Simulation summary

Formula; Symmetry; System; Functional; Remark; Formation energy [eV]
B2 GaRu; Pm-3m, no. 221; V_{Ru}⁰ center, Ru-rich environment, 32 atoms per supercell; PBE; -; 0.61
TiSi; Cmmm, no. 65; Ti_{Si}⁰ center, Si-rich environment, 32 atoms per supercell; MACE-MPA-0 (machine-learned potential); -; 1.47
SnGe₅; P3m1, no. 156; Hᵢ⁰ center, Ge-rich environment, 24 atoms per supercell; r2SCAN; doubtful: it includes the strain energy of another functional's geometry; 1.25
Al₅InN₆; R3, no. 146; V_{N}⁰ center (site 4 of 4), 24 atoms per supercell, pure elements as reference; LDA; doubtful: it includes the strain energy of another functional's geometry; 6.50
Ti₃ZrO₈; Pm, no. 6; V_{O}⁰ center (site 8 of 8), 24 atoms per supercell, pure elements as reference; LDA; doubtful: it includes the strain energy of another functional's geometry; 5.71
Si₃Ge₇; R3m, no. 160; Siᵢ⁰ center, Si-rich environment, 40 atoms per supercell; PBE; doubtful: it includes the strain energy of another functional's geometry; 3.53
Si₃C; P-4m2, no. 115; Oᵢ⁰ center, Si-rich environment, 32 atoms per supercell; BLYP; doubtful: it includes the strain energy of another functional's geometry; -1.69
MoWTe₄; P-6m2, no. 187; V_{Te}⁰ center (next to 3 Mo), 24 atoms per supercell, pure elements as reference; optB88-vdW; doubtful: it includes the strain energy of another functional's geometry; 2.51
CaC2-type YC₂; -; V_{Y}⁰ center, C-rich environment, 24 atoms per supercell; LDA; doubtful: it includes the strain energy of another functional's geometry; 5.24
GeSSe; P-3m1; neutral S vacancy, 54-atom cell, from the pure elements; vdW-DF-cx; doubtful: it includes the strain energy of another functional's geometry; 1.51
Laves phase Bi₂Cs; Fd-3m, no. 227; V_{Bi}⁰ center, Cs-rich environment, 24 atoms per supercell; r2SCAN; doubtful; 0.11
NbPBr; P-6m2, no. 187; V_{Nb}⁰ center (next to 6 Br), in-plane strain: -0.75% biaxial, plane: (0001), cell size: 24 atoms, μi = μi(pure element); PBE+D3(BJ); -; 0.73
Al₃InMg₂O₈; Cm, no. 8; V_{O}⁰ center (site 7 of 8), 56 atoms per supercell, pure elements as reference; PBE+D3(BJ); doubtful: it includes the strain energy of another functional's geometry; 6.43
HfSiO₄; Cmmm, no. 65; V_{O}⁰ center (next to 2 Si), 24 atoms per supercell, pure elements as reference; PBE; doubtful; 4.99
Si₆Ge₅Sn; P3m1, no. 156; V_{Ge}⁰ center (site 1 of 5), 36 atoms per supercell, pure elements as reference; r2SCAN; doubtful; 3.24
SiC; P3m1, no. 156; Hᵢ⁰ center, 40 atoms per supercell, pure elements as reference; LDA; doubtful: it includes the strain energy of another functional's geometry; 2.63
GeSi₃O₈; Pmmm, no. 47; Oᵢ⁰ center, 36 atoms per supercell, pure elements as reference; MACE-MPA-0+D3(BJ) (machine-learned potential); -; 4.73
B20 AlPt; -; V_{Pt}⁰ center, Al-rich environment, 32 atoms per supercell; PBEsol; -; 0.09
NiCoSi₄; P-1, no. 2; V_{Si}⁰ center (site 2 of 4), 36 atoms per supercell, pure elements as reference; r2SCAN; doubtful: it includes the strain energy of another functional's geometry; 2.31
Nb2InC MAX phase; P63/mmc; neutral N interstitial, 32-atom cell, from the pure elements; optB88-vdW; doubtful: it includes the strain energy of another functional's geometry; 0.90
GaInN₂; R3m, no. 160; V_{N}⁰ center (next to 3 Ga and 1 In), 28 atoms per supercell, pure elements as reference; PBE; -; 2.13
B2 RuTi; -; V_{Ru}⁰ center, Ru-rich environment, 32 atoms per supercell; revTPSS; doubtful: it includes the strain energy of another functional's geometry; 3.19
Ti₂ZrHfN₄; I-4m2, no. 119; V_{N}⁰ center (next to 1 Hf, 3 Ti and 2 Zr), 32 atoms per supercell, pure elements as reference; PET-MAD-S 1.6 (machine-learned potential); -; 2.92
Al₄CuPt; I422, no. 97; Cu_{Al}⁰ center, 24 atoms per supercell, pure elements as reference; BLYP; doubtful: it includes the strain energy of another functional's geometry; 0.52
GeBi₂Te₄; R3m, no. 160; Ge_{Bi}⁰ center (site 2 of 2), 28 atoms per supercell, pure elements as reference; SevenNet-l3i5 (machine-learned potential); doubtful: it includes the strain energy of another functional's geometry; 0.20
Mo₃WS₄Se₄; P3m1, no. 156; V_{Se}⁰ center (site 1 of 4), 36 atoms per supercell, pure elements as reference; optB88-vdW; doubtful: it includes the strain energy of another functional's geometry; 2.22
Pt₂GeSi; Pmc2₁, no. 26; Geᵢ⁰ center, 32 atoms per supercell, pure elements as reference; r2SCAN; -; 4.08
WC-type NbN; P-6m2, no. 187; Oᵢ⁰ center, Nb-rich environment, 36 atoms per supercell; PBE; -; 0.51
InGaP2; P3m1; neutral P-on-Ga antisite (site 1 of 3), 36-atom cell, from the pure elements; PBE; doubtful; 2.45
Sn₂Cu₃Ag₃; Pmm2, no. 25; V_{Ag}⁰ center (site 2 of 2), biaxial ε∥ = -0.75%, (100) plane in the ordered lattice's basis, cell size 32 atoms, μi at pure-element values; LDA; -; 0.15
Sn₂GeSTe₂; P3m1, no. 156; Te_{Ge}⁰ center, 24 atoms per supercell, pure elements as reference; PBE; -; 1.28
GaAlIn₂O₆; R3, no. 146; Ga_{In}⁰ center (site 1 of 2), 40 atoms per supercell, pure elements as reference; SevenNet-0 (machine-learned potential); -; -0.77